First-principles data

With PBEsol, we obtain for nickel palladium zinc arsenide (NiPdZn₂As₂) (P4̄m2) (+1.5% strain along [100], no Poisson relaxation) (remark: without LO-TO splitting) a highest zone-center phonon frequency of 230 cm⁻¹.

With MACE-MPA-0 (machine-learned potential), we obtain for intermetallic Pt₂PdAl (Fmmm) (remark: without LO-TO splitting) a highest zone-center phonon frequency of 298 cm⁻¹.